Simulation summary

the reaction Ta(CH3CH(CH2)CH3)Cl4* → TaCl4* + CH3CH(CH2)CH3* on Al-terminated Al3Ta(110)
functional: rev-vdW-DF2
Ta-C separation at the saddle point for the dissociating bond: 3.16 angstrom
magnitude of the TS imaginary frequency with the slab atoms held fixed: 52 cm⁻¹
total net Bader charge of the adsorbed species in the TS geometry: -2.37 e
change in forward activation energy on including zero-point energy: -0.04 eV